According to rVV10, a 2D sheet of trigonal Ge2SbInS5 (space group P3m1, No. 156) (1-layer-thick film) has a calculated smallest direct gap of 0.981 eV.
At the optB88-vdW level, a neutral Te vacancy (site 1 of 4) in In2TeSe (space group P1) (32-atom cell, from the pure elements) (remark: doubtful: it includes the strain energy of another functional's geometry) shows a formation energy of 1.09 eV.
At the PBEsol+SOC level, a (001) film of MoGe2 (about 12 Å thick, with As for the outermost Ge) shows a work function of 4.78 eV.
According to DFT-PBEsol, a neutral aluminum vacancy (site 2 of 2) in trigonal InAl2Sb3 (space group P3m1, No. 156) (supercell size: 24 atoms, reference: pure elements) (remark: doubtful) has a formation energy of 2.21 eV.
According to PET-MAD-S 1.6+D3(BJ) (machine-learned potential), rhombohedral Sb2Se2Te (space group R3m, No. 160) has a formation energy of -0.25 eV/atom.
At the vdW-DF2 level, the monoclinic Sc5GaN6 (100) surface (space group C2/m, No. 12) (film 6.8 angstroms in thickness) shows an ionization potential of 3.58 eV.
According to DFT-PBEsol, Nb4Ag3Al6Si3 (space group Pmm2) has a formation energy of -0.26 eV/atom.
According to PBEsol+D3(BJ), a neutral indium vacancy (site 2 of 2) in defect chalcopyrite ZnIn2Se4 (35-atom supercell at -1% (001) epitaxial strain) has a calculated widest gap near the Fermi level of 0.740 eV and a calculated gap between filled and empty levels of 0.000 eV. As measured, undoped ZnIn2Se4 (defect chalcopyrite, I-4) has a band gap of 1.82 eV (photoelectric).
According to AM05, KNa2Nb3O9 (space group P3m1) (remark: doubtful: it includes the strain energy of another functional's geometry) has an energy of mixing from KNbO3 and NaNbO3 in the R3m structure of 1.636 meV/atom.
At the DFT-PBEsol level, the zinc-blende SiGe (110) surface (hydrogen-terminated film, 7.9 Å thick) shows a distance between the film's outermost nuclei other than H of 5.842 Å and a shortest distance between two atoms other than H of 2.390 Å.
At the DFT-PBE level, the (110) surface of B2 TiCo (space group Pm-3m) (10.5 Å film) shows a mean distance to the nearest neighbour of 2.504 Å, a distance between the film's outermost nuclei of 8.537 Å and a shortest distance between two atoms of 2.379 Å.
At the DFT-PBEsol level, a 2D sheet of HfNbS4 (in-plane strain εxx = εyy = +1%) shows a calculated gap between filled and empty levels of 0.000 eV.
At the SevenNet-l3i5 (machine-learned potential) level, a neutral native aluminum interstitial in α-AlF3 (F-rich case, periodic cell with 32 atoms) shows a formation energy of 19.61 eV.
At the DFT-PBEsol level, the hexagonal NbCo3 (0001) surface (space group P63/mmc, No. 194) (film 8.3 angstroms in thickness) (remark: doubtful: it includes the strain energy of another functional's geometry) shows a surface energy of 3.01 J/m2.
At the PBE0@PBE level, the tetragonal HfO2 (101) surface (space group P42/nmc, No. 137) (film 8.8 angstroms in thickness) shows an ionization potential of 8.35 eV.
According to PBE+D3(BJ), a neutral Te interstitial in BaZrTe6 (space group Amm2) (32-atom cell) has a largest shift of a host atom of 0.962 Å.